First-principles data

We ran DFT (PBEsol) on the (010) surface of W-Mo compound W3Mo2 [Fmmm, orthorhombic] (film thickness 8.9 Å) and found that its surface formation energy is 3.4 J m-2.